r2SCAN run on Zr6GaSn2 [P-62m], 119Sn Mössbauer spectrum finished: isomer shift against CaSnO3 or SnO2 (Sn) = 1.70 mm/s, quadrupole splitting (Sn) = -0.93 mm/s, field gradient Vzz (Sn) = 11.2 ×10²¹ V/m², field gradient's asymmetry (Sn) = 0.00
r2SCAN run on cubic Ba₃Ge₄Rh₄ [I-43m] finished: mean Bader charge (Ba) = 1.21 e, mean Bader charge (Rh) = -0.66 e, mean Bader charge (Ge) = -0.25 e